First-principles data

Task: estimate the r²SCAN+rVV10 result for the reaction O-H* + Hf(NEtMe)4 → O-Hf(NEtMe)3* + HNEtMe (Hf(NEtMe)4 = tetrakis(ethylmethylamido)hafnium) at a full inhibitor layer of aniline (bound by aniline + OH* → C6H6N* + H2O; 4.2 per nm²) on amorphous HfO2 with 6.7 OH per nm² (1.19 nm² cell) (remark: not checked against measurements; a surface atom is drawn up, over an unknown barrier; one patch of a glass that a learned potential made).
Answer: energy change of reaction from isolated reactants to adsorbed products 0.05 eV and reaction energy including product desorption, relative to the separated reactants 0.54 eV

Task: estimate the RPBE//rev-vdW-DF2 result for CCHC* dissociation into CHC* and C* on Rh(111) with 13.9 preadsorbed O atoms per nm² (cell cross-section 1.01 nm^2) (remark: not checked against measurements; the surface itself rearranges; the layer rearranges into a higher form than its reference, and a lower one may exist; an adsorbed state may be short-lived; an adsorbed atom has sunk below the surface).
Answer: reaction energy relative to isolated adsorbed species, without coadsorbate interactions 0.02 eV

Task: estimate the rev-vdW-DF2 result for the Langmuir–Hinshelwood step Al(CH3CH(CH2)CH3)2* + Ta(CH3)3Cl2* → Al(CH3CH(CH2)CH3)2Cl* + Ta(CH3)3Cl* on the Al-terminated Al3Ta(110) slab (remark: this method puts whole depositions too far uphill; an adsorbed state has a lower form, perhaps behind a barrier; a pose with a barely broken bond is lower).
Answer: reaction energy relative to isolated adsorbed species, without coadsorbate interactions -2.19 eV

Task: estimate the RPBE//rev-vdW-DF2 result for AlH(CH3)Cl(a) → AlHCl(a) + CH3(a), RhAl(110), Al/Rh termination (remark: this method puts whole depositions too far uphill; a bond is so stretched that an adsorbate may be little more than its pieces).
Answer: reaction energy relative to isolated adsorbed species, without coadsorbate interactions 0.31 eV

Task: estimate the rev-vdW-DF2 result for the reaction HCOOH* → HCO* + OH* on Mo(110) precovered with 10.7 O per nm² (1.12 nm² cell) (remark: not checked against measurements; the layer rearranges into a lower form than its reference; the layer has a lower arrangement that the search missed).
Answer: reaction energy relative to isolated adsorbed species, without coadsorbate interactions -1.52 eV

Q: What does optB88-vdW//r²SCAN+rVV10 give for the reaction SiHCl3 → SiHCl2* + Cl* (opening one of the surface's Si-Si bonds) on Cl-capped silicon (100)-(2×1) surface, one Cl on each atom of the dimers (simulation cell cross-section 1.18 nm²) (remark: not checked against measurements)?
A: The energy change of reaction from isolated reactants to adsorbed products is 1.56 eV.

Task: estimate the RPBE//rev-vdW-DF2 result for the reaction Si(CH3)2(N(C(CH3)(NCH3))(CH3))* → Si(CH3)(N(C(CH3)(NCH3))(CH3))* + CH3* on Ru(0001) (remark: not checked against measurements).
Answer: reaction energy relative to isolated adsorbed species, without coadsorbate interactions -0.42 eV

Task: estimate the RPBE//rev-vdW-DF2 result for the reaction Ni(EtCp)* + H* → Ni* + EtCpH* on Ni/Si-terminated NiSi(111) (EtCpH: 1-ethylcyclopentadiene) (remark: this method puts whole depositions too far uphill).
Answer: reaction energy relative to isolated adsorbed species, without coadsorbate interactions 0.38 eV

Task: estimate the HSE06-D3(BJ)//r²SCAN+rVV10 result for the reaction H* + H* → H2(g) (recombinative desorption) at neighbouring atoms of two dimers in one row (Ge-H and Ge-H) on Ge(001) 2×1 surface without co-adsorbates (periodic surface cell, 2.56 nm²) (remark: not checked against measurements).
Answer: reaction energy with products at infinite separation 0.96 eV, ΔE_rxn (adsorbed products, before desorption) 0.86 eV and desorption energy of the gas-phase product 0.10 eV

Task: estimate the rev-vdW-DF2 result for conversion of the ring species cyclo[C(CCH3)CHCHCHCH]* to cyclo[C(CCH3)CCHCHCH]* with release of H* onto Al/Ni-terminated NiAl(110) (remark: not checked against measurements).
Answer: reaction energy relative to isolated adsorbed species, without coadsorbate interactions -0.01 eV

Q: What does RPBE//rev-vdW-DF2 give for PH2_ads → PH_ads + H_ads on silicon-terminated Mo3Si(110) (remark: not checked against measurements)?
A: The reaction energy relative to isolated adsorbed species, without coadsorbate interactions is -0.22 eV.

Task: estimate the rev-vdW-DF2 result for the reaction CH3CH* → CH3C* + H* on Al/Sc-terminated Al3Sc(111) (remark: not checked against measurements).
Answer: reaction energy relative to isolated adsorbed species, without coadsorbate interactions 0.52 eV

Task: estimate the RPBE//rev-vdW-DF2 result for the reaction SiCl2I2* → SiClI2* + Cl* on Si-terminated NiSi2(111) (remark: not checked against measurements).
Answer: reaction energy relative to isolated adsorbed species, without coadsorbate interactions -0.98 eV

Task: estimate the rev-vdW-DF2 on r²SCAN+rVV10 geometries result for the reaction Si-O + HF → Si-F + H-O of one molecule with one Si-O bond in glassy Si4O5N2 (cleavage of one 1.65 Å bond chosen for a low-lying product, between an attacked Si bonded to 2 O and 2 N and a leaving O bridging 2 Si at an angle of 91°) (remark: the same calculation in r2SCAN+rVV10 missed its lab check on reaction energies; a learned potential made the glass; the attacked bond doesn't fully break).
Answer: overall reaction energy from the free gas molecule and guest-free glass to the product (negative if downhill) -1.28 eV

Q: What does rev-vdW-DF2 on r²SCAN+rVV10 geometries give for the reaction B-C + NH3 → B-NH2 + H-C of one molecule with one B-C bond in amorphous SiBCN with 8% H (modelled as Si28B24N54C8H10) (at one 1.57 Å bond picked as typical, with the attacked B bonded to 2 N and 1 C, and the leaving C to 2 B and 2 Si at angles of 108°, 113° and 114° to the bond) (remark: the same calculation in r2SCAN+rVV10 missed its lab check on reaction energies; the glass is a bond-switching model; this glass's gap and easiest reactions may be those of defects)?
A: The overall reaction energy from the free gas molecule and guest-free glass to the product (negative if downhill) is 0.32 eV.

Q: What does r²SCAN+rVV10//rev-vdW-DF2 give for the reaction Cu(hfac)2* + O* → Cu(CF3C(O)CC(CF3)O)(hfac)* + OH* on Cu(111) (hfac: hexafluoroacetylacetonate) (remark: this method puts whole depositions too far uphill)?
A: The reaction energy relative to isolated adsorbed species, without coadsorbate interactions is -0.43 eV.

Q: What does r²SCAN+rVV10 give for the reaction [C2H3O2]* + Mo(PhEt)2 → [C2H3O2]Mo(PhEt)* + PhEt (Mo(PhEt)2 = bis(ethylbenzene)molybdenum) at a full inhibitor layer of acetic acid (bound by AcOH + OH* → C2H3O2* + H2O; 5.4 per nm²), less one molecule per cell, on a-Al2O3 (7.2 OH/nm²) (simulation cell cross-section 1.11 nm²) (remark: not checked against measurements; one patch of a glass that a learned potential made; the reference layer relaxed to a lower form; the slab has a lower form)?
A: The reaction energy including product desorption, relative to the separated reactants is 1.15 eV.

Q: What does r²SCAN+rVV10//rev-vdW-DF2 give for Al(N(CH3)2)2F* → Al(N(CH3)2)2* + F* on the Al/Co-terminated CoAl(110) surface (remark: this method puts whole depositions too far uphill; the slab's lower magnetic state isn't used)?
A: The reaction energy relative to isolated adsorbed species, without coadsorbate interactions is 0.83 eV.

Q: What does ωB97M-V//r²SCAN+rVV10 give for the reaction N-H* + HfI4 → N-HfI3* + HI on β-Si3N4(0001) with 6.0 OH and 6.0 NH per nm² (1.50 nm² cell) (remark: not checked against measurements; other bonds change too; the slab has a lower form)?
A: The energy change of reaction from isolated reactants to adsorbed products is -0.38 eV, the reaction energy including product desorption, relative to the separated reactants is 0.00 eV and the E_des of the gaseous product is 0.37 eV.

Task: estimate the rev-vdW-DF2 result for the reaction Al(acac)Cl* → Al(acac)* + Cl* on Al-terminated RuAl(100) (acac: acetylacetonate) (remark: this method puts whole depositions too far uphill).
Answer: reaction energy relative to isolated adsorbed species, without coadsorbate interactions 0.56 eV

Q: What does rev-vdW-DF2//r²SCAN+rVV10 give for the etch step *ReO + *O → ReO2(g) (the Re is an adatom, and takes O from the terrace) on Re(0001) whose terrace holds 8.6 O atoms per nm² (1.05 nm^2 surface supercell) (remark: not checked against measurements; the open-shell product is less sure)?
A: The ΔE_rxn (to separated products) is 5.07 eV and the negative of the adsorption energy of the gaseous product in its most stable adsorbed form found is 5.18 eV.

Task: estimate the r²SCAN+rVV10//rev-vdW-DF2 result for bond scission in SiF2N(CH3)2* yielding SiFN(CH3)2* + F* on hexagonal MoSi2(10-11) terminated by Si atoms (remark: not checked against measurements).
Answer: reaction energy relative to isolated adsorbed species, without coadsorbate interactions 0.10 eV

Task: estimate the rev-vdW-DF2//r²SCAN+rVV10 result for the reaction MoOF4 → MoOF3* + F* on amorphous WO3 with 4.1 OH per nm² (a model of tungsten's native oxide) (1.46 nm² cell) (remark: not checked against measurements; one patch of a glass that a learned potential made; other bonds change too).
Answer: energy change of reaction from isolated reactants to adsorbed products -0.60 eV

Task: estimate the rev-vdW-DF2//r²SCAN+rVV10 result for the reaction HfCpCl3 → Hf(C5H5)Cl2* + Cl* (HfCpCl3 = trichloro(cyclopentadienyl)hafnium) at a full inhibitor layer of bis(dimethylamino)dimethylsilane (bound by SiMe2(NMe2)2 → SiC4H12N* + C2H6N*; 1.3 per nm²), less one molecule per cell, on bare W(110) slab (simulation cell cross-section 1.48 nm²) (remark: not checked against measurements).
Answer: energy change of reaction from isolated reactants to adsorbed products -2.43 eV